Calculated properties

gaseous OsOF, name: fluorooxoosmium by binary-encounter-Bethe (BEB) theory on G0W0 levels//ωB97X-D3(BJ) (remark: not checked against measurements) => total electron-impact ionization cross section Q_ion(70 eV) 8.43 Å², total electron-impact ionization cross section Q_ion(100 eV) 8.47 Å², total electron-impact ionization cross section Q_ion(200 eV) 7.17 Å², total electron-impact ionization cross section Q_ion(500 eV) 4.47 Å², total electron-impact ionization cross section Q_ion(1000 eV) 2.78 Å²
gaseous RhF(CO)3, name: tricarbonylfluororhodium by binary-encounter-Bethe (BEB) theory on G0W0 levels//ωB97X-D3(BJ) (remark: not checked against measurements) => total electron-impact ionization cross section Q_ion(70 eV) 15.4 Å², total electron-impact ionization cross section Q_ion(100 eV) 15.8 Å², total electron-impact ionization cross section Q_ion(200 eV) 13.7 Å², total electron-impact ionization cross section Q_ion(500 eV) 8.61 Å², total electron-impact ionization cross section Q_ion(1000 eV) 5.38 Å²
gaseous InMe2(NCO), name: (isocyanato)dimethylindium by binary-encounter-Bethe (BEB) theory on G0W0 levels//ωB97X-D3(BJ) (remark: not checked against measurements) => total electron-impact ionization cross section Q_ion(70 eV) 15.3 Å², total electron-impact ionization cross section Q_ion(100 eV) 15.2 Å², total electron-impact ionization cross section Q_ion(200 eV) 12.6 Å², total electron-impact ionization cross section Q_ion(500 eV) 7.67 Å², total electron-impact ionization cross section Q_ion(1000 eV) 4.74 Å²
gaseous GeMe3(CH2tBu), name: trimethyl(neopentyl)germane by binary-encounter-Bethe (BEB) theory on G0W0 levels//ωB97X-D3(BJ) (remark: not checked against measurements) => total electron-impact ionization cross section Q_ion(70 eV) 28.5 Å², total electron-impact ionization cross section Q_ion(100 eV) 27.3 Å², total electron-impact ionization cross section Q_ion(200 eV) 21.1 Å², total electron-impact ionization cross section Q_ion(500 eV) 12.2 Å², total electron-impact ionization cross section Q_ion(1000 eV) 7.30 Å²
gaseous Al(iPr)3, name: triisopropylaluminium by binary-encounter-Bethe (BEB) theory on G0W0 levels//ωB97X-D3(BJ) (remark: not checked against measurements) => total electron-impact ionization cross section Q_ion(70 eV) 31.0 Å², total electron-impact ionization cross section Q_ion(100 eV) 29.7 Å², total electron-impact ionization cross section Q_ion(200 eV) 23.0 Å², total electron-impact ionization cross section Q_ion(500 eV) 13.2 Å², total electron-impact ionization cross section Q_ion(1000 eV) 7.94 Å²
gaseous GeI4, name: germanium tetraiodide by binary-encounter-Bethe (BEB) theory on G0W0 levels//ωB97X-D3(BJ) (remark: not checked against measurements) => total electron-impact ionization cross section Q_ion(70 eV) 24.8 Å², total electron-impact ionization cross section Q_ion(100 eV) 22.4 Å², total electron-impact ionization cross section Q_ion(200 eV) 16.0 Å², total electron-impact ionization cross section Q_ion(500 eV) 8.68 Å², total electron-impact ionization cross section Q_ion(1000 eV) 5.09 Å²
gaseous AsH2(NEtMe), name: (ethylmethylamino)arsine by binary-encounter-Bethe (BEB) theory on G0W0 levels//ωB97X-D3(BJ) (remark: not checked against measurements) => total electron-impact ionization cross section Q_ion(70 eV) 16.3 Å², total electron-impact ionization cross section Q_ion(100 eV) 15.6 Å², total electron-impact ionization cross section Q_ion(200 eV) 12.1 Å², total electron-impact ionization cross section Q_ion(500 eV) 6.96 Å², total electron-impact ionization cross section Q_ion(1000 eV) 4.18 Å²
gaseous Si2H4, name: disilene by binary-encounter-Bethe (BEB) theory on G0W0 levels//ωB97X-D3(BJ) (remark: not checked against measurements) => total electron-impact ionization cross section Q_ion(70 eV) 9.38 Å², total electron-impact ionization cross section Q_ion(100 eV) 8.46 Å², total electron-impact ionization cross section Q_ion(200 eV) 6.03 Å², total electron-impact ionization cross section Q_ion(500 eV) 3.26 Å², total electron-impact ionization cross section Q_ion(1000 eV) 1.91 Å²
gaseous BiF2, name: bismuth difluoride by binary-encounter-Bethe (BEB) theory on G0W0 levels//ωB97X-D3(BJ) (remark: not checked against measurements) => total electron-impact ionization cross section Q_ion(70 eV) 6.51 Å², total electron-impact ionization cross section Q_ion(100 eV) 6.56 Å², total electron-impact ionization cross section Q_ion(200 eV) 5.55 Å², total electron-impact ionization cross section Q_ion(500 eV) 3.45 Å², total electron-impact ionization cross section Q_ion(1000 eV) 2.15 Å²
gaseous ZnEt(SiMe3), name: ethyl(trimethylsilyl)zinc by binary-encounter-Bethe (BEB) theory on G0W0 levels//ωB97X-D3(BJ) (remark: not checked against measurements) => total electron-impact ionization cross section Q_ion(70 eV) 23.0 Å², total electron-impact ionization cross section Q_ion(100 eV) 22.2 Å², total electron-impact ionization cross section Q_ion(200 eV) 17.6 Å², total electron-impact ionization cross section Q_ion(500 eV) 10.6 Å², total electron-impact ionization cross section Q_ion(1000 eV) 6.51 Å²
gaseous WHCl3, name: trichlorohydridotungsten by binary-encounter-Bethe (BEB) theory on G0W0 levels//ωB97X-D3(BJ) (remark: not checked against measurements) => total electron-impact ionization cross section Q_ion(70 eV) 15.8 Å², total electron-impact ionization cross section Q_ion(100 eV) 15.1 Å², total electron-impact ionization cross section Q_ion(200 eV) 11.7 Å², total electron-impact ionization cross section Q_ion(500 eV) 6.72 Å², total electron-impact ionization cross section Q_ion(1000 eV) 4.04 Å²
gaseous ZrF2Cl, name: chlorodifluorozirconium by binary-encounter-Bethe (BEB) theory on G0W0 levels//ωB97X-D3(BJ) (remark: not checked against measurements) => total electron-impact ionization cross section Q_ion(70 eV) 9.84 Å², total electron-impact ionization cross section Q_ion(100 eV) 9.88 Å², total electron-impact ionization cross section Q_ion(200 eV) 8.26 Å², total electron-impact ionization cross section Q_ion(500 eV) 5.09 Å², total electron-impact ionization cross section Q_ion(1000 eV) 3.15 Å²
gaseous Sc(OH)(OEt)2, name: diethoxo(hydroxo)scandium by binary-encounter-Bethe (BEB) theory on G0W0 levels//ωB97X-D3(BJ) (remark: not checked against measurements) => total electron-impact ionization cross section Q_ion(70 eV) 21.5 Å², total electron-impact ionization cross section Q_ion(100 eV) 21.3 Å², total electron-impact ionization cross section Q_ion(200 eV) 17.4 Å², total electron-impact ionization cross section Q_ion(500 eV) 10.5 Å², total electron-impact ionization cross section Q_ion(1000 eV) 6.39 Å²
gaseous MoCl3(NCMe), name: (acetonitrile)trichloromolybdenum by binary-encounter-Bethe (BEB) theory on G0W0 levels//ωB97X-D3(BJ) (remark: not checked against measurements) => total electron-impact ionization cross section Q_ion(70 eV) 23.2 Å², total electron-impact ionization cross section Q_ion(100 eV) 22.3 Å², total electron-impact ionization cross section Q_ion(200 eV) 17.3 Å², total electron-impact ionization cross section Q_ion(500 eV) 10.0 Å², total electron-impact ionization cross section Q_ion(1000 eV) 6.05 Å²
gaseous TeH(SiH3), name: hydrido(silyl)tellurium by binary-encounter-Bethe (BEB) theory on G0W0 levels//ωB97X-D3(BJ) (remark: not checked against measurements) => total electron-impact ionization cross section Q_ion(70 eV) 10.6 Å², total electron-impact ionization cross section Q_ion(100 eV) 9.64 Å², total electron-impact ionization cross section Q_ion(200 eV) 6.90 Å², total electron-impact ionization cross section Q_ion(500 eV) 3.74 Å², total electron-impact ionization cross section Q_ion(1000 eV) 2.19 Å²
gaseous MoH2, name: molybdenum dihydride by binary-encounter-Bethe (BEB) theory on G0W0 levels//ωB97X-D3(BJ) (remark: not checked against measurements) => total electron-impact ionization cross section Q_ion(70 eV) 7.69 Å², total electron-impact ionization cross section Q_ion(100 eV) 7.24 Å², total electron-impact ionization cross section Q_ion(200 eV) 5.55 Å², total electron-impact ionization cross section Q_ion(500 eV) 3.19 Å², total electron-impact ionization cross section Q_ion(1000 eV) 1.92 Å²
gaseous RuCl3(NH2), name: amidotrichlororuthenium by binary-encounter-Bethe (BEB) theory on G0W0 levels//ωB97X-D3(BJ) (remark: not checked against measurements) => total electron-impact ionization cross section Q_ion(70 eV) 19.0 Å², total electron-impact ionization cross section Q_ion(100 eV) 18.3 Å², total electron-impact ionization cross section Q_ion(200 eV) 14.4 Å², total electron-impact ionization cross section Q_ion(500 eV) 8.43 Å², total electron-impact ionization cross section Q_ion(1000 eV) 5.09 Å²
gaseous TiF2(OH), name: difluoro(hydroxo)titanium by binary-encounter-Bethe (BEB) theory on G0W0 levels//ωB97X-D3(BJ) (remark: not checked against measurements) => total electron-impact ionization cross section Q_ion(70 eV) 7.52 Å², total electron-impact ionization cross section Q_ion(100 eV) 7.91 Å², total electron-impact ionization cross section Q_ion(200 eV) 7.09 Å², total electron-impact ionization cross section Q_ion(500 eV) 4.61 Å², total electron-impact ionization cross section Q_ion(1000 eV) 2.91 Å²
gaseous SnHMe, name: hydrido(methyl)tin by binary-encounter-Bethe (BEB) theory on G0W0 levels//ωB97X-D3(BJ) (remark: not checked against measurements) => total electron-impact ionization cross section Q_ion(70 eV) 8.56 Å², total electron-impact ionization cross section Q_ion(100 eV) 7.85 Å², total electron-impact ionization cross section Q_ion(200 eV) 5.73 Å², total electron-impact ionization cross section Q_ion(500 eV) 3.15 Å², total electron-impact ionization cross section Q_ion(1000 eV) 1.86 Å²
gaseous RuEt(CO)2, name: dicarbonyl(ethyl)ruthenium by binary-encounter-Bethe (BEB) theory on G0W0 levels//ωB97X-D3(BJ) (remark: not checked against measurements) => total electron-impact ionization cross section Q_ion(70 eV) 18.8 Å², total electron-impact ionization cross section Q_ion(100 eV) 18.6 Å², total electron-impact ionization cross section Q_ion(200 eV) 15.2 Å², total electron-impact ionization cross section Q_ion(500 eV) 9.13 Å², total electron-impact ionization cross section Q_ion(1000 eV) 5.59 Å²
gaseous AgCl, name: silver monochloride by binary-encounter-Bethe (BEB) theory on G0W0 levels//ωB97X-D3(BJ) (remark: not checked against measurements) => total electron-impact ionization cross section Q_ion(70 eV) 9.63 Å², total electron-impact ionization cross section Q_ion(100 eV) 9.39 Å², total electron-impact ionization cross section Q_ion(200 eV) 7.61 Å², total electron-impact ionization cross section Q_ion(500 eV) 4.60 Å², total electron-impact ionization cross section Q_ion(1000 eV) 2.82 Å²
gaseous AsMe, name: methylarsenic by binary-encounter-Bethe (BEB) theory on G0W0 levels//ωB97X-D3(BJ) (remark: not checked against measurements) => total electron-impact ionization cross section Q_ion(70 eV) 7.61 Å², total electron-impact ionization cross section Q_ion(100 eV) 7.06 Å², total electron-impact ionization cross section Q_ion(200 eV) 5.23 Å², total electron-impact ionization cross section Q_ion(500 eV) 2.91 Å², total electron-impact ionization cross section Q_ion(1000 eV) 1.73 Å²
gaseous Ti(OMe)4(SMe2), name: (dimethyl sulfide)tetramethoxotitanium by binary-encounter-Bethe (BEB) theory on G0W0 levels//ωB97X-D3(BJ) (remark: not checked against measurements) => total electron-impact ionization cross section Q_ion(70 eV) 34.7 Å², total electron-impact ionization cross section Q_ion(100 eV) 34.1 Å², total electron-impact ionization cross section Q_ion(200 eV) 27.5 Å², total electron-impact ionization cross section Q_ion(500 eV) 16.4 Å², total electron-impact ionization cross section Q_ion(1000 eV) 9.98 Å²
gaseous SnMe2, name: dimethyltin by binary-encounter-Bethe (BEB) theory on G0W0 levels//ωB97X-D3(BJ) (remark: not checked against measurements) => total electron-impact ionization cross section Q_ion(70 eV) 11.5 Å², total electron-impact ionization cross section Q_ion(100 eV) 10.7 Å², total electron-impact ionization cross section Q_ion(200 eV) 7.98 Å², total electron-impact ionization cross section Q_ion(500 eV) 4.46 Å², total electron-impact ionization cross section Q_ion(1000 eV) 2.65 Å²
gaseous SiMeI2, name: diiodo(methyl)silicon by binary-encounter-Bethe (BEB) theory on G0W0 levels//ωB97X-D3(BJ) (remark: not checked against measurements) => total electron-impact ionization cross section Q_ion(70 eV) 17.6 Å², total electron-impact ionization cross section Q_ion(100 eV) 16.1 Å², total electron-impact ionization cross section Q_ion(200 eV) 11.7 Å², total electron-impact ionization cross section Q_ion(500 eV) 6.43 Å², total electron-impact ionization cross section Q_ion(1000 eV) 3.79 Å²
gaseous AlMe2(SiH3), name: dimethyl(silyl)aluminium by binary-encounter-Bethe (BEB) theory on G0W0 levels//ωB97X-D3(BJ) (remark: not checked against measurements) => total electron-impact ionization cross section Q_ion(70 eV) 14.8 Å², total electron-impact ionization cross section Q_ion(100 eV) 13.8 Å², total electron-impact ionization cross section Q_ion(200 eV) 10.3 Å², total electron-impact ionization cross section Q_ion(500 eV) 5.76 Å², total electron-impact ionization cross section Q_ion(1000 eV) 3.42 Å²
gaseous MnO, name: manganese monoxide by binary-encounter-Bethe (BEB) theory on Hartree-Fock orbitals with an ωB97M-V threshold (remark: not checked against measurements; its ionization threshold is unsure) => total electron-impact ionization cross section Q_ion(70 eV) 5.14 Å², total electron-impact ionization cross section Q_ion(100 eV) 5.12 Å²
gaseous PbS2, name: lead disulfide by binary-encounter-Bethe (BEB) theory on G0W0 levels//ωB97X-D3(BJ) (remark: not checked against measurements; too low, as an outer core shell is left out) => total electron-impact ionization cross section Q_ion(70 eV) 12.2 Å², total electron-impact ionization cross section Q_ion(100 eV) 11.1 Å², total electron-impact ionization cross section Q_ion(200 eV) 7.99 Å², total electron-impact ionization cross section Q_ion(500 eV) 4.35 Å², total electron-impact ionization cross section Q_ion(1000 eV) 2.55 Å²
gaseous Bi(OtBu)3, name: tris(tert-butoxo)bismuth by binary-encounter-Bethe (BEB) theory on G0W0 levels//ωB97X-D3(BJ) (remark: not checked against measurements) => total electron-impact ionization cross section Q_ion(70 eV) 45.7 Å², total electron-impact ionization cross section Q_ion(100 eV) 44.6 Å², total electron-impact ionization cross section Q_ion(200 eV) 35.4 Å², total electron-impact ionization cross section Q_ion(500 eV) 20.8 Å², total electron-impact ionization cross section Q_ion(1000 eV) 12.6 Å²
gaseous AlHI, name: hydridoiodoaluminium by binary-encounter-Bethe (BEB) theory on G0W0 levels//ωB97X-D3(BJ) (remark: not checked against measurements) => total electron-impact ionization cross section Q_ion(70 eV) 9.49 Å², total electron-impact ionization cross section Q_ion(100 eV) 8.50 Å², total electron-impact ionization cross section Q_ion(200 eV) 5.99 Å², total electron-impact ionization cross section Q_ion(500 eV) 3.21 Å², total electron-impact ionization cross section Q_ion(1000 eV) 1.87 Å²
gaseous Ti(vinyl)(OMe)3, name: trimethoxo(vinyl)titanium by binary-encounter-Bethe (BEB) theory on G0W0 levels//ωB97X-D3(BJ) (remark: not checked against measurements) => total electron-impact ionization cross section Q_ion(70 eV) 24.0 Å², total electron-impact ionization cross section Q_ion(100 eV) 23.7 Å², total electron-impact ionization cross section Q_ion(200 eV) 19.3 Å², total electron-impact ionization cross section Q_ion(500 eV) 11.6 Å², total electron-impact ionization cross section Q_ion(1000 eV) 7.08 Å²
gaseous CoFCl(tmeda), name: chlorofluoro(tetramethylethylenediamine)cobalt by binary-encounter-Bethe (BEB) theory on G0W0 levels//ωB97X-D3(BJ) (remark: not checked against measurements) => total electron-impact ionization cross section Q_ion(70 eV) 28.9 Å², total electron-impact ionization cross section Q_ion(100 eV) 29.0 Å², total electron-impact ionization cross section Q_ion(200 eV) 24.3 Å², total electron-impact ionization cross section Q_ion(500 eV) 14.9 Å², total electron-impact ionization cross section Q_ion(1000 eV) 9.24 Å²